Calculated properties

Formula  Symmetry  Theory  Result
BaF$_5$Y  C2/c  r2SCAN meta-GGA  hole mass (normal to the bc plane) 0.44 m_e
K$_3$Pa$_2$PuSe$_6$  C2/m  r2SCAN+rVV10  hole mass (along b) 1.9 m_e; hole mass (along a) 2.0 m_e
NiC$_2$N$_2$H$_4$S$_4$  P2$_1$/c  r2SCAN+rVV10  hole mass (at 12° from a) 33 m_e
GaLi$_2$O$_4$Tl  I-42m  r2SCAN meta-GGA  hole mass (in the ab plane) 2.0 m_e; hole mass (along c) 1.7 m_e
BeCrCs$_2$Se$_4$  Fddd  r2SCAN+rVV10  hole mass (along a) 1.7 m_e; hole mass (along c) 4.3 m_e; hole mass (along b) 13 m_e
Cr2O(PO4)  C2/c  r2SCAN+U  hole mass (along b) 6.3 m_e; hole mass (at 2° from a) 15 m_e; hole mass (at 2° from the normal to the ab plane) 37 m_e
LaPrH2Cl4  P-6m2  r2SCAN+rVV10  hole mass (in the ab plane) 4.1 m_e; hole mass (along c) 28 m_e
CuNbO3  R-3c  r2SCAN meta-GGA  hole mass (in the ab plane) 2.9 m_e; hole mass (along c) 4.2 m_e
hexagonal lutetium manganite  P6$_3$cm  r2SCAN+U  hole mass (in the ab plane) 4.5 m_e; hole mass (along c) 16 m_e
CaCo$_2$F$_8$Zn  Cmmm  r2SCAN+U  hole mass (along a) 45 m_e
O$_6$Pb$_2$Rb$_2$Te  C2/m  r2SCAN meta-GGA  hole mass (along a) 0.77 m_e; hole mass (along b) 0.77 m_e
ordered Cd$_{0.25}$Zn$_{0.75}$Se  Amm2  r2SCAN+rVV10  hole mass (along a) 0.32 m_e; hole mass (along c) 0.79 m_e; hole mass (along b) 2.0 m_e